Calculated properties

According to r²SCAN, ordered Mg0.25Zn0.75O(11-20) (R-3m) (film thickness 7.6 Å) (remark: doubtful: it includes the strain energy of another functional's geometry) has a specific surface energy of 1.9 J m⁻².
According to LDA, ordered InP0.5As0.5(11-20) (R3m) (film thickness 4.2 Å) (remark: doubtful: it includes the strain energy of another functional's geometry) has a specific surface energy of 0.6 J m⁻².
At the GGA-PBEsol level, Hf2 N3 Ti1(001) (Immm) (film thickness 9.4 Å) shows a specific surface energy of 3.1 J m⁻².
According to PBEsol+D3(BJ), the (010) surface of orthorhombic CsPbBr3 (Pnma) (9.1 Å film) (remark: doubtful: it includes the strain energy of another functional's geometry) has a specific surface energy of 0.3 J m⁻².
According to LDA, the (001) surface of Pb3S2Se (Immm) (19.0 Å film) (remark: doubtful: it includes the strain energy of another functional's geometry) has a specific surface energy of 0.7 J m⁻².
At the GGA-PBEsol level, the (111) surface of Mo (Im-3m) (5.4 Å film) shows a specific surface energy of 3.4 J m⁻². In experiments on Mo (Im-3m), the mean surface energy is 1.96 J/m² (at melting point).
According to r²SCAN, ordered Na0.5K0.5Cl(11-20) (R-3m) (film thickness 10.6 Å) (remark: doubtful: it includes the strain energy of another functional's geometry) has a specific surface energy of 0.3 J m⁻².
According to SevenNet-0 (machine-learned potential), Ag1 In2 K1 Se2(11-20) (P-3m1) (film thickness 4.1 Å) has a specific surface energy of 0.2 J m⁻².